Computed values

Calculations on the lanthanum nickel platinum oxide La$_{2}$NiPtO$_{6}$ [C2/m, no. 12] with DFT (r2SCAN) (remark: not the ground state) yield a calculated largest gap near E$_{F}$ of 1.603 eV and a calculated gap between the highest occupied and lowest unoccupied levels of 1.603 eV. Calculations on Nb2CoSi2 [C2/m] with SG4 yield a calculated VBM–CBM gap of 0.00 eV. Calculations on a neutral C vacancy (site 1 of 4) in HfTi5C3 [C2/m] (36-atom cell) with DFT (r2SCAN) yield a DOS within ~0.4 eV of E$_{F}$ of 0.656 states/eV per atom. With hybrid DFT (HSE06), we obtain for a Kr$_{i}^{×}$ center in europium magnesium antimonide EuMg$_{2}$Sb$_{2}$ [P-3m1, no. 164] (30 atoms per supercell) a DOS within ~0.4 eV of E$_{F}$ of 0.009 states/eV per atom, a net spin magnetic moment per cell of 42 Bohr magnetons and a maximum site-projected spin moment of 6.982 Bohr magnetons.